Simulation summary

With DFT (LDA), we obtain for an ultrathin sheet of At2 Br1 (space group C2) (3 layers) a CBM depth below vacuum of 5.5 eV.